Calculations on trigonal SrFe2Se6 [No. 162] (at 0.5 GPa) with PBEsol+SOC (remark: doubtful: the cell's symmetry or starting geometry may have kept it from a lower structure) yield a magnetic moment per atom of 0.2 μ_B/atom.
Calculations on monoclinic HfNi3Si4 [No. 6] with DFT-PBEsol yield a formation energy from the elements of -0.5 eV atom⁻¹.
With r²SCAN+D3(BJ), we obtain for orthorhombic C2H6I5SeTa [No. 36] a computed electronic band gap of 1.4 eV.
Calculations on tetragonal In2GaBN4 [No. 121] with PET-OMAD-S (machine-learned potential) yield a Hill-averaged shear modulus GH of 90.86 GPa, an aggregate Young's modulus Y (VRH) of 233.2 GPa, a c11 of 253.9 GPa, a c12 of 132.5 GPa, a c13 of 142.3 GPa and a c33 of 277.3 GPa.